Computed values

| formula | space group | case | functional | remark | result |
|---|---|---|---|---|---|
| HgSbP | C2 | - | r2SCAN+rVV10 | - | ρ_calc 7.49 g/cc; E_compound − E_competing phases 76 meV atom⁻¹; cohesive energy 2.29 eV/atom; DOS at the Fermi level 0.05 per eV per atom |
| Mg2CdZnS4 | Pmn21 | - | DD-r2SCANH with spin-orbit coupling | - | calculated VBM–CBM gap 4.34 eV |
| AsSc2Se | Imma, #74 | - | r2SCAN | - | volume per atom 20.4 Å3/atom |
| BeCd4Se5 | I-4, #82 | - | r2SCAN with independent particles and G0W0's gap, at long wavelengths | - | independent-particle birefringence Δn in the long-wavelength limit 0.011; index of refraction n(λ → ∞) at the independent-particle level 2.42 |
| Lu2GeTe | R-3m | - | HSE06 | - | calculated VBM–CBM gap 0.00 eV |
| In2SeSn | I-42d, #122 | - | Boltzmann equation in r2SCAN+rVV10 | - | off-diagonal share of the lattice thermal conductivity at 300 K from r2SCAN Boltzmann transport 2.81 %; average relative linewidth ⟨Γ/ω⟩ at 300 K from the r2SCAN phonon Boltzmann equation 2.10 % |
| CdLi2O4Ti | I-42m, #121 | - | r2SCANh | - | volume per atom 11.8 Å3/atom |
| Zn3BeS4 | I-42m | temperature: 600, bands: hse06, carriers: electrons, doping: 19 | AMSET without the carriers' screening of phonons (r2SCAN's bands fitted to HSE06's, with spin-orbit coupling) | - | μe (AMSET, 600 K) 65 cm²/(V s); AMSET electron mobility along the second-best axis at 600 K 67 cm²/(V s); POP share of the total electron scattering rate at 600 K (pure crystal) 96 %; polar optical phonon scattering rate of electrons in the pure crystal at 600 K 93.5 per ps; AMSET-calculated mobility at 600 K for an electron concentration of 10¹⁹ cm⁻³ 46 cm²/(V s); electrical conductivity at an electron concentration of 10¹⁹ cm⁻³ and 600 K (AMSET) 74 S/cm |
| CeHf7O16 | P1, #1 | (101) face | r2SCAN | may be polar | surface energy σ 1.40 J/m^2 |
| LuSi2 | Cmcm | (111) surface | r2SCAN | - | surface energy σ 0.81 J/m^2 |
| B4BaRh6 | P6/mmm, #191 | - | r2SCAN | - | ΔEf -0.43 eV/atom |
| brownmillerite Al2Ca2O5 | - | - | Boltzmann equation in the hybrid HSE06 | - | proportion of lattice thermal conductivity due to interband phonon tunnelling at 300 K (Boltzmann transport, HSE06) 17.22 %; ratio of largest to smallest principal lattice thermal conductivity at 300 K from the phonon Boltzmann equation at the HSE06 level 1.34; smallest principal value of the lattice thermal conductivity tensor at 300 K (HSE06) 4.48 W m⁻¹ K⁻¹; mean relative phonon linewidth at 300 K (BTE, HSE06) 3.72 %; HSE06-BTE ⟨κl⟩ at 300 K 5.25 W m⁻¹ K⁻¹ |
| Cr2O6Pd | Pnnm, #58 | - | r2SCAN+U | - | shear modulus G 87 GPa; tensile modulus 224 GPa |
| GaSi2O6 | P-1 | - | r2SCAN+rVV10 | - | shear modulus G 35 GPa; tensile modulus 90 GPa |
| Al2Te3 | Cc, #9 | - | r2SCAN | - | κL along the highest-κ direction at 300 K (r2SCAN, BTE) 4.25 W m⁻¹ K⁻¹ |
| Ga3PdSc3 | C2/m, #12 | - | r2SCAN | - | shear modulus G 47 GPa; tensile modulus 121 GPa |
| As2HfTi2Zr | I4mm, #107 | - | r2SCAN | - | bulk modulus B0 148 GPa |
| BeCoNi4 | P4/mmm, #123 | (103) face | r2SCAN | - | WF 5.04 eV |
| Lu2IrGe2 | C2/m | - | r2SCAN | - | shear modulus G 61 GPa; tensile modulus 156 GPa |
| C2LuNb | R-3m, #166 | - | PBEsol | - | intrinsic resistivity at 300 K 24.2 uOhm cm |
| BaGe2Pd | Cmcm, #63 | - | r2SCAN | - | ρ_calc 6.86 g/cc; E_compound − E_competing phases 39 meV atom⁻¹; cohesive energy 4.12 eV/atom; DOS at the Fermi level 0.57 per eV per atom |
| Cu3RbSe2 | C2/m, #12 | (111) face | r2SCAN | - | surface energy σ 0.29 J/m^2 |
| Ag2In2Se3Te | C2, #5 | - | r2SCAN+rVV10 | - | volume per atom 29.0 Å3/atom |
| AlCuSe4Zn2 | I-42m, #121 | - | an optimally tuned hybrid with spin-orbit coupling | - | calculated VBM–CBM gap 2.80 eV |
| Co13Ga3 | Amm2, #38 | - | r2SCAN | - | energy width of the hyperbolic regime 0.00 eV; CIELAB chroma C*ab 6; L* 82.6; a* 0.00; CIE 1976 colour parameter b* 6; lowest plasma energy Ep over electric-field directions 4.07 eV |
| B2 MnNi | - | - | r2SCAN | - | site magnetic moment (max.) 3.78 μB; net magnetization 2.25 T; modulus of the electron spin polarization P(EF) 39 %; lowest energy among non-FM spin configurations, referenced to FM 141 meV per magnetic atom |
| LaAg2Sb2 | P4/nmm | (001) surface | r2SCAN+rVV10 | - | surface energy σ 0.68 J/m^2 |
| As2S6Sn | R3, #146 | (11-20) face | r2SCAN+rVV10 | - | surface energy σ 0.31 J/m^2 |
| Li3S4V | P-43m, #215 | - | a fit to the RPA's screening (on r2SCAN's bands) | - | screening parameter 1.13 Å⁻¹ |
| Ag2BGaO4 | I-4, #82 | - | an optimally tuned hybrid (PBE-based, with a spin-orbit correction) | - | excess of the minimum direct energy gap over Eg as predicted by the optimally tuned hybrid 0.39 eV |
| MgN3Nb2 | P6_3/mcm, #193 | - | r2SCAN | - | ΔEf -1.38 eV/atom |
| In3Pt2 | P-3m1, #164 | - | vdW-DF-cx | - | magnetic moment 0.00 Bohr magnetons per atom |